DFT results

transition-state theory on HSE06-D3(BJ)//r2SCAN+rVV10 (no better than guessing on published processes) run on Cu2O(100) with 5.6 bridging OH per nm² (a model of copper's native oxide) versus amorphous SiO2 with 4.1 OH per nm², initial uptake of MoOCl4 with no inhibitor, precursor at 10 Pa (remark: r2SCAN+rVV10 missed its lab check on sticking probabilities; first steps on ideal surfaces, not a film's selectivity; one patch of a glass that a learned potential made; the slab has a lower form; this approach missed its lab check on selectivity; uptake on oxidised Cu may be too high) finished: log10 of the uptake rate on oxidised Cu over that on SiO2 (250 °C) = 1.1, log10 of the uptake rate on oxidised Cu over that on SiO2 (400 °C) = 1.9, log10 of the uptake rate on oxidised Cu over that on SiO2 (550 °C) = 2.4